When AlHMe2 adsorbed on hydroxylated monoclinic ZrO2(-111), with 4.5 bridging OH per nm² (intact molecule, surface coverage 0.75 nm^-2) is calculated with r²SCAN+rVV10 (remark: a bond of the surface opens), the shortest bond from adsorbate C to surface Zr is 2.74 Å, the shortest bond from adsorbate H to surface Zr is 1.98 Å, the shortest bond from adsorbate Al to surface O is 1.87 Å, the largest change in Al-H bond length on adsorption is 0.200 Å and the largest change in Al-C bond length on adsorption is 0.097 Å.